Calculated properties

| crystal | symmetry | case | lab value | functional | remark | result |
|---|---|---|---|---|---|---|
| zinc-blende ZnSe | F-43m | (110) surface | surface energy = 0.6 J/m² ((110) face, fracture energy, fracture experiments) | r2SCAN+rVV10 | - | specific surface energy 0.56 J/m^2 |
| RbGdO₂ | R3̄m, No. 166 | - | - | r2SCAN meta-GGA | - | elongation of the equilibrium morphology 1; equilibrium morphology flatness 1.094; Wulff area fraction of the main facet family 85 %; average surface energy of the equilibrium crystal shape 0.56 J/m^2; E_f of a 5 nm nanoparticle -2.774 eV/atom; Wadell sphericity of the Wulff polyhedron 0.84 |
| NaPd₃Sn₂ | P6mm, No. 183 | - | NaPd3Sn2 (CeCo3B2 type, P6/mmm): density = 7.8 g/cm³ (directly measured, not X-ray density) | r2SCAN meta-GGA | - | mass per unit volume 7.86 g cm⁻³; energy relative to competing phases -1 meV atom⁻¹; cohesive energy per atom 3.80 eV/atom; Fermi-level density of states 0.51 per eV per atom |
| Tb₂SeS | R3̄m, No. 166 | - | - | r2SCAN meta-GGA | - | B_0 92 GPa |
| Ca2Ga2O2Se3 | Pnma | - | - | HSE06 hybrid DFT | - | computed smallest valence-to-conduction band separation at the same k-point 2.99 eV |
| Sc3Bi2Te | P-62m | - | - | r2SCAN+rVV10 | - | net magnetization 0.00 μB per atom |
| ZrTi₂S(120) surface | P4₂/n, No. 86 | - | - | r2SCAN meta-GGA | - | work function Φ 3.25 eV |
| Nd2Zr2O7 | Fd-3m | ion: Cu, by: interstitial, directions: 1 | - | a learned potential (on structures that it relaxed and DFT didn't) | - | lowest barrier to long-range interstitial Cu migration from a machine-learned interatomic potential 1.256 eV |
| beta-bismuth orthotantalate | - | - | - | r2SCAN+rVV10, averaged at 300 K | - | average hole effective mass 1.43 m_e |
| NiGeTeO6 | P42nm | - | - | r2SCAN meta-GGA | - | E_form -1.36 eV/atom |
| Sc8Si7O24(PO4) | Cm | - | - | DFT (PBEsol) | - | volume 11.5 Å3/atom |
| Zn₅Te₄Se | P3m1, No. 156 | Tl replacing Zn | - | r2SCAN+rVV10, against HSE06's band edges | - | defect donor level below the conduction band edge 1.02 eV; acceptor level above the VBM 1.04 eV; energy separation between the deepest defect level and the nearest band edge 0.49 eV |
| K3GeTe3 | C2/c | neutral Te vacancy, Te-rich | - | r2SCAN+rVV10 | - | E_f 1.42 eV |
| ScHfN2 | P63/mmc | - | - | r2SCAN meta-GGA | - | mass per unit volume 9.12 g cm⁻³; cohesive energy per atom 7.03 eV/atom; Fermi-level density of states 0.333 per eV per atom |
| Hf2GaSb3 | P-4m2 | - | - | r2SCAN+rVV10 | - | elastic shear modulus 71 GPa; modulus of elasticity in tension 173 GPa |
| MnCo₅ | P3̄m1, No. 164 | - | - | r2SCAN meta-GGA | - | average energy of a set of vacancies 1.51 eV |
| GdBiS3 | Pnma | - | - | HSE06 hybrid DFT | - | computed smallest valence-to-conduction band separation at the same k-point 2.43 eV |
| LiBa₇W₈O₃₂ | I4̄, No. 82 | - | - | B3LYP | - | E_form -2.76 eV/atom |
| Ir7TcN16 | P1 | - | - | r2SCAN meta-GGA | - | mass per unit volume 12.53 g cm⁻³; energy relative to competing phases 346 meV atom⁻¹; cohesive energy per atom 5.22 eV/atom |
| C15 ScAl₂ | Fd3̄m, No. 227 | - | - | r2SCAN+rVV10 | - | elastic shear modulus 81 GPa; modulus of elasticity in tension 190 GPa |
| TiNiIr₂ | P4/mmm, No. 123 | - | - | r2SCAN, at 300 K with vibrations | - | equilibrium volume at room temperature (r2SCAN + phonons) 13.49 Å3/atom |
| Tb₃₂ZnPo₃₁ | Pm3̄m, No. 221 | - | - | r2SCAN+rVV10 | 4f moments left out | net magnetization 0.00 μB per atom |
| Ti4SiN3 | P63/mmc | - | - | r2SCAN meta-GGA | - | bulk resistivity at room temperature 36.9 micro-ohm cm |
| Pb₅Ta₃O₁₂F | P6₃/m, No. 176 | - | - | r2SCAN meta-GGA | - | net magnetization 0.00 μB per atom |
| scandium orthovanadate | P2/c, No. 13 | - | - | r2SCAN meta-GGA | - | E_form -3.08 eV/atom |
| RbSr₂BiO₅ | Pnma, No. 62 | - | - | HSE06 hybrid DFT | - | computed band-gap energy 2.69 eV |
| perovskite CaMoO₃ | - | - | density = 5.171 g/cm³ (perovskite type, X-ray cell volume) | r2SCAN+U | - | mass per unit volume 5.10 g cm⁻³; energy relative to competing phases 6 meV atom⁻¹ |
| perovskite calcium hafnium oxide | - | - | - | r2SCAN+rVV10 | - | volume 12.6 Å3/atom |
| ScAl₇Ta₁₆O₄₈ | Fmmm, No. 69 | - | - | r2SCAN meta-GGA | - | B_0 253 GPa |
| mercury gallium telluride | I4̄2m, No. 121 | - | - | r2SCAN+rVV10 | - | net magnetization 0.00 μB per atom |
| Ag₃AsSe₄ | Pmn2₁, No. 31 | - | - | r2SCAN+rVV10 | - | mass per unit volume 6.03 g cm⁻³; energy relative to competing phases 39 meV atom⁻¹; cohesive energy per atom 3.01 eV/atom |
| SrPdCd₄(212) surface | Pmma, No. 51 | - | - | r2SCAN meta-GGA | - | specific surface energy 0.77 J/m^2 |